First-principles data

formula & symmetry & system & theory & remark & result \\
\hline
HgZn$_6$S$_7$ & R3m & - & PET-MAD-S 1.6 (machine-learned potential) & without LO-TO splitting & highest zone-center phonon frequency 346 cm⁻¹ \\
Rb$_2$K$_2$Ag$_2$AsP & P1 & P1 ordered phase, 50% dissimilar pairs & PBEsol & - & energy relative to the Pm order 0.211 meV/atom \\
NbCu$_3$ & Fm-3m & - & r2SCAN & - & volume 13.1 Å³ per atom \\
Ba2RhZnSe6 & Fm-3m & - & SOGGA11 & - & net magnetic moment 0.10 μB per atom \\